Calculated properties

Rh2CaP2(103) surface (I4/mmm), Rh-terminated, with P beneath by r2SCAN -> outward displacement of the outermost Rh atoms relative to the slab centre -0.34 Å
ordered AgGaSe1.5S0.5 (C2), N_Se, 4c (0.24, 0.24, 0.27) by r2SCAN with HSE06 band edges -> number of unpaired electrons in the 0 charge state 1, number of unpaired electrons in the -1 charge state 0.00
BaSrTi2O6 (I4mm), neutral Ba vacancy, Ba-rich by r2SCAN -> formation enthalpy 9.3 eV
MoCoTeO6 (P21212), V_Mo⁰, Mo-rich chemical potentials by r2SCAN+U+rVV10 -> ΔM_tot 0.0 Bohr magnetons
Bi6SeO12 (R-3), (10-11) surface, ending in O over Bi, from the bulk band edges by r2SCAN -> electron affinity (EA) 3.7 eV
paracostibite (CoSbS), (001) surface, S-terminated, with Co beneath by r2SCAN -> directionally averaged tensile surface stress 0.3 N/m
V4Co5Sb5 (I-4), (110) surface, ending in half a plane of Sb over Co, from the bulk band edges by r2SCAN -> ionization energy 4.8 eV
RuNiHf2Sb2(101) surface (I-42d), HfSb-terminated, with Ru, HfSb and Ru beneath by r2SCAN -> E_vac − EF 4.2 eV